{"compound": "aqueous-phase HF₂⁻-induced Zn–O cleavage of Zn(OH)(H₂O)₂–OSn(OH)₃ (a cluster representing an oxide of In, Ga, Zn or Sn, such as IGZO or ITO)", "system": "3 additional explicit H₂O, etchant at 1 mol L⁻¹, path starting with binding of the new group at the metal center", "method": "ωB97M-V/SMD//B3LYP-D4", "remark": "this method missed its lab check; the change with temperature is unreliable; the metal has fewer neighbors than in many solids, so may react far more easily than its film; the metal may hold too few waters; ωB97M-V's barriers on metals are below measured ones; forms with a further bridge, which can be much lower, were left out", "Gibbs free energy barrier at 80 °C (largest rise from the reactants or any preceding minimum) [kJ/mol]": 40.9, "log10 k (Eyring, per bond, k in s⁻¹, 80 °C, 1 M etchant)": 6.8}
{"compound": "Si(100)-(2×1) with the dangling bond of every dimer atom saturated by one F", "system": "C atom (in C4F5; bonded to 2 F and C; C-F 1.30 to 1.31 Å, C-C 1.34 Å) of reacted hexafluorobutadiene (split into C4F5 (on Si) and F (on Si)), at a coverage of 0.85/nm²", "method": "r²SCAN ΔSCF on r²SCAN+rVV10 geometries", "remark": "not checked against measurements; other products may be lower", "C 1s BE shift due to initial-state effects (ref. C bound to 2 F and C in C₄F₆ vapour) [eV]": 1.16}
{"compound": "ordered Hf₀.₅Zr₀.₅O₂", "space_group": "Pc", "system": "tantalum–aluminum defect pair (Ta_Hf–Al_Zr), ordered alloy, ground-state structure in each charge state", "method": "DD-r²SCAN", "remark": "not checked against measurements", "lowest principal value of the elastic dipole tensor for q = -2, E_F = E_VBM (positive = expansive) [eV]": -5.7, "second-largest principal value of the elastic dipole tensor P_ij at q = -2 with the Fermi level at the valence band edge (positive sign for expansion) [eV]": 0.3, "largest principal value of the elastic dipole tensor in charge state -2 with the Fermi level at the VBM (positive for lattice expansion) [eV]": 10.3}
{"compound": "amorphous SiC:H with a hydrogen content of 42 at.% (simulation cell Si₄₀C₄₄H₆₀)", "system": "reaction Si-C + HCl → Si-Cl + H-C of one molecule with one Si-C bond, single typical site, bond length 1.92 Å, first shell of target Si: 4 C, of leaving C: 2 H and 2 Si, angles to the bond at C: 103°, 109°, 120°", "method": "rev-vdW-DF2 on r²SCAN+rVV10 geometries", "remark": "barely checked against measurements; the glass is a bond-switching model; probably about 0.2 eV too low, to judge by coupled cluster on molecules", "transition-state energy relative to the gas-phase molecule and pristine glass [eV]": 2.72, "E_TS − E(lowest state of the molecule beside the bond) [eV]": 0.38}
{"compound": "surface reaction MoOCl₄* + SiCl₃* → MoOCl₃* + SiCl₄* on an Mo/Si-terminated (110) slab of tetragonal MoSi₂", "method": "rev-vdW-DF2", "remark": "this method missed its lab check", "activation energy E_a (reference: reactants adsorbed separately) [eV]": 0.64}
{"compound": "ruthenium aluminide", "space_group": "Pm3̄m", "system": "randomly distributed substitutional Sn on Al sites, Al-site fraction 50%, overall site fraction 25.0/100", "method": "r²SCAN on PBEsol geometries", "DOS at E_F [states/(eV atom)]": 0.39}
{"compound": "vanadium mononitride", "space_group": "P6̄m2", "system": "palladium diffusion by exchange with a vacancy, replacing vanadium, with a vanadium-site vacancy as its partner", "method": "r2SCAN meta-GGA", "remark": "a structure wasn't relaxed in its final electronic state", "Bader charge on Pd at the saddle point [e]": 0.45, "magnetic moment of Pd at the transition state [μ_B]": 0.01, "defect relaxation volume in the saddle-point configuration [Å³]": 5.5, "minimum Pd-N distance at the transition state [Å]": 2.08, "minimum Pd-V distance at the transition state [Å]": 2.61}
{"compound": "amorphous InGaZnO₄ (a-InGaZnO₄)", "system": "O atom (bonded to 1 In, 1 Ga and 1 Zn; 3.58 Å from the defect) at an O vacancy (charge +2; the missing O was bonded to 1 In, 1 Ga and 2 Zn; nearest metals Zn at 1.9 Å, Ga at 2.0 Å, Zn at 2.4 Å, In at 2.5 Å and Ga at 3.2 Å)", "method": "HSE06 on r²SCAN geometries", "remark": "such values missed their lab check; a learned potential made the glass", "¹⁷O quadrupole coupling C_Q (eQV_zz/h) [MHz]": 5.39}
{"compound": "nitrogen vacancy with an added fluorine atom near the interface of Al₂O₃ deposited on Al₀.₂₅Ga₀.₇₅N(0001)", "system": "1.5 Å inside Al₀.₂₅Ga₀.₇₅N from interface 1, Al₂O₃/Al₀.₂₅Ga₀.₇₅N on the (0001) Ga face", "method": "r2SCAN meta-GGA", "remark": "one site in one model; the same calculation in HSE06 missed its lab check", "(+2/0) charge transition level above the VBM of Al₀.₂₅Ga₀.₇₅N [eV]": 1.90}
{"compound": "Pt(111) (clean surface)", "system": "ordered monolayer of the carboxylic acid C13H23F3O2 (R-COOH → RCOO* + ½ H2, R = 12,12,12-trifluorododecyl), 4.28 molecules per square nanometre, with 2 in the computational cell", "method": "r²SCAN+rVV10 on rev-vdW-DF2 geometries", "remark": "not checked against measurements", "per-molecule reaction energy ΔE_r (from the uncoated surface and gaseous reactant, ΔE_r < 0 favorable) [eV]": -1.41, "work function of the surface without the monolayer [eV]": 5.84}
{"compound": "Ge(110), with one F on each top Ge atom", "system": "etch step (*Ge)(*GeF)2GeF + F(g) → (*GeF)2GeF2 + *Ge• (F• breaking the Ge-Ge back bond), 1.36 nm² cell", "method": "RPBE//r²SCAN+rVV10", "remark": "not checked against measurements", "reaction energy from the separated reactants to the product [eV]": -2.87}
{"compound": "amorphous HfO2 with 6.7 OH per nm², after adsorbing 0.8 HF per nm²", "system": "removal of one surface atom as H2O(g), 1.20 nm² cell", "method": "r²SCAN+rVV10", "remark": "not checked against measurements; a rebuilt layer, which a real surface needn't reach; an upper bound; one patch of a glass that a learned potential made", "lowest-energy removal cost among the sites examined, any ligands taken off the surface [eV]": 1.53}
{"compound": "silylated SiO₂ (α-cristobalite, (101) face) with 2.4 –OSi(CH₃)₃ and 2.4 residual OH per nm²", "system": "O atom (in a molecule with no bond to the surface; bonded to P; accepting an H bond from O) of intact adsorbed BuPO3H2, at a coverage of 0.61/nm²", "method": "r²SCAN ΔSCF on r²SCAN+rVV10 geometries", "remark": "its lab check passed, but had no case like this; one of several forms of this termination", "BE(O 1s) relative to E_vac of the surface prior to adsorption (single-line experimental calibration) [eV]": 535.84, "O 1s CLS relative to the substrate component [eV]": -1.43, "O 1s initial-state shift vs. the substrate line [eV]": -1.13, "relaxation contribution to the O 1s chemical shift with respect to the substrate peak [eV]": -0.30}
{"compound": "amorphous In-Ga-Zn oxide (In:Ga:Zn = 2:1:3)", "system": "Zn atom (bonded to 4 O at 1.92 to 2.10 Å), defect-free, quenched sample 3", "method": "LAK on r²SCAN geometries", "remark": "such values missed their lab check; a learned potential made the glass", "C_Q(⁶⁷Zn) [MHz]": -25.0}
{"compound": "Ga-substituted polar orthorhombic ZrO₂ with Ga on 6.25% of cation sites and 1.56% of the O sites vacant to compensate it", "system": "ε_xx = ε_yy = -3% referred to the polar phase's (001) plane, this phase's own lowest-energy orientation, one SQS realization, Zr₃₀Ga₂O₆₃", "method": "DFT (PBEsol)", "remark": "not checked against measurements", "minimum pseudocubic lattice parameter [Å]": 4.890, "middle pseudocubic lattice parameter [Å]": 5.090, "max(a_pc, b_pc, c_pc) [Å]": 5.308}
{"compound": "reaction Ni(iPr-dad)2* → Ni(iPr-dad)* + iPr-dad* on Al/Ni-terminated NiAl(110) precovered with 0.6 iPr-dad per nm²", "system": "1.64 nm² cell, iPr-dad: 1,4-diisopropyl-1,4-diazabutadiene", "method": "RPBE//rev-vdW-DF2", "remark": "the path may rise further; any barrier to entering the layer is left out; only an estimate, as no saddle converged", "E_TS − E(gas-phase reactant) [eV]": 2.90}
{"compound": "aluminum nitride", "system": "oxygen–calcium defect pair (O_N–Ca_Al), charge state 0", "method": "r2SCAN meta-GGA", "remark": "such values missed their lab check", "N 1s binding-energy shift from the defect-free crystal in the initial-state approximation (average of 2 atoms 2.8 Å from the defect center, 3rd highest shift of 3 distinct groups at that distance) [eV]": -0.97, "initial-state N 1s core-level binding energy shift relative to the pristine crystal for an atom 2.8 Å from the defect center (2nd highest value among 3 inequivalent site types at that distance) [eV]": -0.71, "initial-state N 1s core-level binding-energy shift relative to the perfect crystal (single atom 2.8 Å from the defect center, highest value among 3 inequivalent sites at that distance) [eV]": 0.49, "initial-state N 1s core-level shift (CLS) in binding energy vs. pristine bulk, mean over 2 atoms 3.2 Å from the defect centre [eV]": 0.29, "initial-state N 1s core-level shift (CLS) in binding energy vs. pristine bulk, mean over 2 atoms 3.5 Å from the defect centre [eV]": 0.17, "initial-state N 1s core-level shift (CLS) in binding energy vs. pristine bulk, mean over 2 atoms 3.8 Å from the defect centre [eV]": 0.09}
{"compound": "dimolybdenum nitride", "space_group": "I4₁/amd", "system": "freestanding (100) thin film (t = 0.85 nm), 4-layer slab", "method": "RPBE on rescaled r²SCAN geometries", "remark": "not checked against measurements", "energy per atom relative to the bulk crystal at 0 K [eV atom⁻¹]": 0.292, "(E − E_bulk)/A at 0 K (A the nominal surface area) [J/m2]": 1.64}
{"compound": "amorphous In-Zn oxide (In:Zn = 2:1)", "system": "O atom (neighbours In at 2.02 Å (which has 5 O), In at 2.10 Å (6 O), In at 2.13 Å (6 O)), defect-free, quenched sample 7, 1 eV broadening, energy scale calibrated to ZnO's measured peak", "method": "r²SCAN with a full core hole", "remark": "not checked against measurements; a learned potential made the glass", "O K-edge σ_abs at peak 1 of 3 [Mb]": 0.97, "σ_peak (O K-edge, 2nd of 3 peaks) [Mb]": 0.88, "absolute height of the 3rd of 3 oxygen K-edge absorption peaks [Mb]": 0.39}
{"compound": "F elimination from adsorbed SiH₂F₂ to adsorbed SiH₂F on Si-terminated ZrSi₂(021) (lattice axes c < a < b)", "method": "RPBE//rev-vdW-DF2", "remark": "DFT didn't follow the whole path; the reactant is unbound in this method, so this means little", "activation energy from the adsorbed reactant [eV]": 0.62}
{"compound": "α-aluminum oxide", "space_group": "R3̄c", "system": "lanthanum–germanium defect pair (La_Al–Ge_Al), charge +2, spin 1/2, about C1 symmetry, nucleus: O with 4 Al at 1.84 to 1.98 Å, 2.74 Å from the atom with the most spin", "method": "r²SCAN on HSE06 geometries", "remark": "in a test radical the isotropic part was over 25% off the all-electron value", "isotropic hyperfine interaction with the oxygen-17 nucleus [MHz]": -5.40, "¹⁷O anisotropic HFCC A_aniso (A∥ = A_iso + 2A_aniso) [MHz]": -5.70}
{"compound": "the gas-phase abstraction Sc(acac)3 + H → Sc(CH3C(O)CHC(CH2)O)(acac)2 + H2", "system": "acac: acetylacetonate", "method": "transition-state theory with Eckart tunneling on PW6B95-D3(BJ)//ωB97X-D3(BJ)", "remark": "not checked against measurements", "log10 of the high-pressure-limit rate constant (cm³ molecule⁻¹ s⁻¹) at 100 °C": -12.7, "log10 of the high-pressure-limit rate constant (cm³ molecule⁻¹ s⁻¹) at 200 °C": -12.2, "log10 of the high-pressure-limit rate constant (cm³ molecule⁻¹ s⁻¹) at 300 °C": -11.9, "log10 of the high-pressure-limit rate constant (cm³ molecule⁻¹ s⁻¹) at 400 °C": -11.6}
{"compound": "S diffusion along the Σ3(111)[11̄0] symmetric tilt GB in fcc Rh", "method": "r2SCAN meta-GGA", "remark": "this method missed its lab check", "vacancy-mediated migration barrier of substitutional S on Rh sites along [11̄0], as an S–vacancy pair [eV]": 1.15, "vacancy-mediated migration barrier of substitutional S on Rh sites along [112̄], as an S–vacancy pair [eV]": 1.15, "sulfur interstitial or interstitialcy migration barrier in the [11̄0] direction [eV]": 1.41, "sulfur interstitial or interstitialcy migration barrier in the [112̄] direction [eV]": 1.41}
{"compound": "CH₂CH₂I on Cl-precovered Ru(0001) (5.9 Cl/nm²)", "system": "1.02 nm² of surface per periodic cell", "method": "rev-vdW-DF2", "minimum bond length from adsorbed-species carbon to surface ruthenium [Å]": 2.18, "minimum bond length from adsorbed-species iodine to surface ruthenium [Å]": 2.68, "longest C-H bond length in the adsorbate [Å]": 1.10, "d(C–C) in the adsorbate [Å]": 1.50, "C–I bond distance in the adsorbate [Å]": 2.21}
{"compound": "ordered Ga₀.₂₅Al₀.₇₅P", "space_group": "P4̄3m", "system": "tin substituting for phosphorus (Sn_P), alloy with ordered site occupancies", "method": "DD-RSH-CAM", "shortest Sn–Ga separation, defect charge +2 [Å]": 2.77, "off-center displacement of Sn (charge state +2) [Å]": 0.01, "shortest Sn–Al separation, defect charge +1 [Å]": 2.64, "off-center displacement of Sn (charge state +1) [Å]": 0.05, "shortest Sn–Al separation, defect charge 0 [Å]": 2.56, "off-center displacement of Sn (charge state 0) [Å]": 0.08}
{"compound": "tetragonal PTO", "system": "rhenium substituting for lead (Re_Pb)", "method": "r2SCAN meta-GGA", "remark": "this charge state isn't settled", "shortest Re–O separation, defect charge +4 [Å]": 1.68, "off-center displacement of Re (charge state +4) [Å]": 0.81, "shortest Re–O separation, defect charge +3 [Å]": 1.92, "off-center displacement of Re (charge state +3) [Å]": 0.61, "shortest Re–O separation, defect charge +2 [Å]": 1.97, "off-center displacement of Re (charge state +2) [Å]": 0.62}
{"compound": "amorphous indium-gallium oxide (1:2 In:Ga)", "system": "O atom (bonded to 3 In; 3.39 Å from the defect) at an O vacancy (charge +2; the missing O was bonded to 3 In and 1 Ga; nearest metals In at 2.3 Å, In at 2.3 Å, Ga at 2.5 Å, In at 2.9 Å and Ga at 3.6 Å)", "method": "HSE06 on r²SCAN geometries", "remark": "such values missed their lab check; a learned potential made the glass; includes a lasting rearrangement of the glass", "¹⁷O quadrupole coupling C_Q (eQV_zz/h) [MHz]": 5.79}
{"compound": "the gas-phase ion-pair formation e⁻ + MoF5(hmds) → MoF5⁻ + hmds⁺ (rearranged) + e⁻", "system": "hmds: bis(trimethylsilyl)amido", "method": "ωB97M-V//ωB97X-D3(BJ)", "remark": "not checked against measurements", "thermochemical threshold at 0 K [eV]": 4.53}
{"compound": "Si vacancy near the Si₃N₄/Si(111) interface", "system": "depth 0.7 Å in Si (interface 1), 1 N + 3 Si coordination", "method": "HSE06 hybrid DFT", "remark": "one site in one model; a metastable level; a nearby site is lower; a lower state of another sort isn't counted; the defect moves or rebonds away from this site; includes a wider rearrangement of the stack; this method missed its lab check", "(+2/0) charge transition level above the Si VBM [eV]": 0.48}
{"compound": "reaction of Al(C₂H₅)(OH)₂ with H₂O to form Al(OH)₃ and C₂H₆ in the gas phase", "method": "ωB97X-D3(BJ)", "new Al–O bond length in the first product [Å]": 1.69, "Mayer bond order between the newly bonded Al and O atoms in the first product": 1.23, "Hirshfeld stockholder charge on the first product's aluminum atom [e]": 0.72, "H–C internuclear separation for the new bond in the second-listed product [Å]": 1.10, "Mayer bond order (MBO) of the newly formed H–C bond in the second product": 0.98}
{"compound": "monoclinic ZrO₂(1̄11) hydroxylated to 4.5 bridged OH groups/nm²", "system": "surface Zr atom (bonded to 6 O and H, and to C of the adsorbate; 1.3 Å below the adsorbate-free surface's top heavy atom) beside intact adsorbed ZnEt2, at a coverage of 0.75/nm²", "method": "PBEsol ΔSCF on r²SCAN+rVV10 geometries", "remark": "its lab check passed, but had no case like this; its calibration, in a metal, may not carry over; a bond of the surface opens; less sure for a transition metal in a compound", "BE(Zr 3d5/2) relative to E_vac of the surface prior to adsorption (single-line experimental calibration) [eV]": 185.93}
{"compound": "wurtzite-phase Al₀.₆₇Sc₀.₃₃N(0001) layer between two platinum (111) contacts held at the same potential", "system": "8 cation planes thick, ordered alloy with zigzag chains of the rarer cation, fcc Pt strained to fit the film, single domain, with 1/3 F added for each outermost cation at its top interface, polarized away from the top interface", "method": "HSE06 band edges on the r²SCAN+rVV10 line-up", "remark": "this method missed its lab check; an interface reacted", "electron Schottky barrier height with polarization pointing away from the interface [eV]": 2.40, "electron barrier Φ_e at the interface with positive bound polarization charge [eV]": 2.54, "Schottky barrier for holes Φ_Bp (P away from the contact) [eV]": 1.86, "p-type SBH (polarization into the interface) [eV]": 1.72}